DFT results

formula; space group; functional; shortest Si nearest-neighbour distance [angstrom]; longest Si–neighbour distance in the first coordination sphere [angstrom]
monoclinic ZrTi₃Si₄; Pm; PBE; 2.416; 2.873
Ti4CoNi3Si4; Pm; PBE; 2.284; 2.643
monoclinic Si₅GeN₈; Cc; PBEsol; 1.727; 1.766
Ge3Si5C4; Pm; r2SCAN; 1.840; 2.475
SnSi5Ge6; C2; PBEsol; 2.393; 2.436
Ti2TaNbSi8; Cm; PBEsol; 2.412; 2.770
ZrSi2O6; C2; PBE; 1.629; 1.641
monoclinic Cd₂Si₂P₃I₃; Cm; rev-vdW-DF2; 2.358; 2.679
monoclinic ZrSi₅N₈; Pm; PBE; 1.693; 1.830
monoclinic W₂MoSi₆; C2/m; PBEsol; 2.584; 2.625
monoclinic SnSi₃O₈; C2; PBEsol; 1.618; 1.635
monoclinic RuCoNi₂Si₈; P2/m; LDA; 2.262; 2.898
monoclinic Co₂PtNiSi₄; Pm; PBEsol; 2.223; 2.698
monoclinic PtPdNi₂Si₄; Pm; PBEsol; 2.296; 2.734
monoclinic Sn₃Ge₂Si; Cm; r2SCAN; 2.407; 2.614
monoclinic Ti₈Si₅Ge₃; Pm; PBEsol; 2.572; 3.127